Computed values

| Crystal | Symmetry | Functional | net magnetic moment μ [μ_B/atom] |
|---|---|---|---|
| Zr5S9F2 | C2/m | r²SCAN+rVV10 | 0.0 |